Simulation summary

compound & case & functional & remark & result \\
\hline
P21/c Hf$_{0.75}$Zr$_{0.25}$O$_{2}$ with 6.25% of the cations replaced by Sr, charge-balanced by O vacancies at 3.12% site concentration & 0 GPa, Hf$_{23}$Zr$_{7}$Sr$_{2}$O$_{62}$ quasirandom supercell, single configuration & r2SCAN+rVV10 & - & effective coordination number of O 3.3; mean bond length of O 2.129 Å \\
gas-phase dissociative ionization e⁻ + AlH2(NEt2) → AlH2⁺ + NEt2 + 2 e⁻ & - & r2SCAN-D4//ωB97X-D3(BJ) & not checked against measurements & thermochemical threshold energy at 0 K 10.99 eV \\
(-111)-oriented monoclinic HfO$_{2}$ after surface hydroxylation (2.3 × 10¹⁴ terminal and 2.3 × 10¹⁴ bridging OH groups/cm²) & F atom (bonded to C; one of 3 alike) of intact adsorbed CF4, adsorbate coverage of 0.76 per nm² & HSE06 ΔSCF on r2SCAN+rVV10 geometries & its lab check passed, but had no case like this & core-level F 1s binding energy (from the vacuum level of the adsorbate-free surface, calibrated to one measured line) 694.69 eV \\
clean Ru(0001) & reaction Ru(EtCp)(dmpd) → C14H19Ru* + H* (by C-H scission; Ru(EtCp)(dmpd) = (2,4-dimethylpentadienyl)(ethylcyclopentadienyl)ruthenium) at a full inhibitor layer of butylphosphonic acid (bound by BuPO3H2 → PC4H10O3* + ½ H2; 5.7 per nm²), 1.57 nm² periodic slab model & r2SCAN+rVV10 & not checked against measurements; a surface atom is drawn up, over an unknown barrier; from a constrained structure, not a true saddle; the reference layer relaxed to a lower form & transition-state energy (relative to the separated reactants) 7.43 eV; activation barrier (from the adsorbed state) 8.03 eV; shift of the transition-state energy by the inhibitor (inhibited less uninhibited surface, each at its best site) 9.08 eV \\
clean W(110) & ordered monolayer of the amine C6H7N (R-NH2 → RNH2*, R = phenyl) & BEEF-vdW on rev-vdW-DF2 geometries & not checked against measurements; a small difference, which magnifies errors & reaction energy per added molecule (on going from 3.54 to 4.04 per nm², negative if favourable) 1.0 eV; reaction energy per added molecule (on going from 4.04 to 4.72 per nm², negative if favourable) -0.5 eV \\
amorphous InGaZnO_x (In/Ga/Zn molar ratio 2/1/1) & O atom (bonded to 1 In and 2 Ga; 3.47 Å from the defect) at an O vacancy holding one H (charge -1; as H on metal; the missing O was bonded to 1 In, 1 Ga and 1 Zn; nearest metals In at 2.2 Å, In at 2.6 Å, Ga at 3.3 Å, Zn at 3.6 Å and Ga at 3.8 Å) & HSE06 on r2SCAN geometries & such values missed their lab check; a learned potential made the glass; it may ionize in a larger cell; metals trap two of the electrons, and in HSE06 such forms are almost never as stable as charge +1; includes a lasting rearrangement of the glass & quadrupole coupling C_Q of ¹⁷O 6.20 MHz \\
the Al adatom on Ca-terminated C15 Al2Ca(311) & ideal cut, lowest-energy termination & PBEsol + transition-state theory with r2SCAN vibrations & the same calculation in r2SCAN missed its lab check on pure metals' adatoms; a lower path may exist; this ideal face wouldn't be stable in equilibrium & log10 of the defect's own diffusion coefficient in cm²/s at 300 °C (across [0-11]) -13.7 \\
amorphous In-Ga-Zn oxide (In:Ga:Zn = 3:1:2) & Ga atom (bonded to 4 O; 3.41 Å from the defect) at an O vacancy holding one H (charge +1; as H on metal; the missing O was bonded to 2 In and 1 Ga; nearest metals Ga at 1.8 Å, In at 2.2 Å, In at 2.4 Å, Ga at 3.4 Å and Zn at 3.5 Å) & HSE06 on r2SCAN geometries & such values missed their lab check; a learned potential made the glass & quadrupole coupling C_Q of ⁷¹Ga -18.9 MHz \\
single Mo atom on freestanding pristine monolayer 1H-NbS$_{2}$ & as adsorbed, periodic sheet model with 48 atoms & rev-vdW-DF2 & - & work function (on the atom's side) 5.57 eV \\
gaseous Ru(C6H6)2 & name: bis(benzene)ruthenium & binary-encounter-Bethe (BEB) theory on Hartree-Fock orbitals with an ωB97M-V threshold & not checked against measurements; Hartree-Fock's electronic state may differ from DFT's & total electron-impact ionization cross section at 8 eV 0.534 Å²; total electron-impact ionization cross section at 10 eV 1.61 Å²; total electron-impact ionization cross section at 12 eV 3.50 Å²; total electron-impact ionization cross section at 15 eV 6.97 Å²; total electron-impact ionization cross section at 20 eV 13.3 Å²; total electron-impact ionization cross section at 30 eV 22.8 Å² \\
adlayer of CH on the Si-terminated (10-12) surface of NbSi$_{2}$ & periodic surface cell of 1.53 square nanometres & r2SCAN+rVV10//rev-vdW-DF2 & not checked against measurements; the surface itself rearranges & mean formation energy per adsorbate (7.8 per nm², against CH4(g) and H2(g)) 1.32 eV; mean formation energy per adsorbate (9.8 per nm², against CH4(g) and H2(g)) 1.40 eV; mean formation energy per adsorbate (10.4 per nm², against CH4(g) and H2(g)) 1.43 eV \\
Gd substituting for Al at the 180° domain wall on (10-10) in wurtzite AlN & zigzag IDB* wall, defect charge q = 0, A$_{wall}$ = 93 Å² per defect & r2SCAN on r2SCAN+rVV10 geometries & not checked against measurements & binding energy to the wall (positive if they attract) 0.037 eV; size of its energy difference between the two domains 0.000 eV \\
amorphous SiO$_{2}$ with 4.1 OH/nm² & HfCl4 adsorbed on a full inhibitor layer of benzotriazole (bound by benzotriazole + OH* → C6H4N3* + H2O; 2.1 per nm²), cell footprint 1.45 nm², gas pressure set to 10 Pa & transition-state theory on ωB97M-V//r2SCAN+rVV10 & not checked against measurements; one patch of a glass that a learned potential made; the slab has a lower form; with estimated vibrations & log10 of the equilibrium fractional coverage by the intact molecule, ignoring reactions (250 °C) -1.4 \\
In interstitial in a-Al$_{3}$O$_{3}$N & q = +1 e, Fermi level in mid-gap, arithmetic mean over the global-minimum sites of the cells & r2SCAN meta-GGA & not checked against measurements; a learned potential made the glass & solution energy (against bulk In) 1.77 eV; solution energy (against a free In atom) -0.63 eV \\
otherwise H-covered Si(001)-2×1 & reaction BH2* + H* → BH* + H2(g) (elimination from an adsorbed fragment; the group's H leaves with the other site's H) at the two atoms of one dimer (Ge-BH2 and Ge-H), 2.36 nm² cell & r2SCAN+rVV10 & other bonds change too; the initial surface has a lower form; the surface rearranged as it relaxed & zero-point correction to the reaction energy (to the separated products) -0.17 eV \\
diamond cubic silicon & substitutional Ag, charge -2, spin 1/2, about C1 symmetry, nucleus: Si with 3 Si at 2.32 to 2.36 Å and 1 Ag at 2.44 Å, with the most spin & r2SCAN on HSE06 geometries & - & net spin on the atom (in its Voronoi cell) 0.245 electrons \\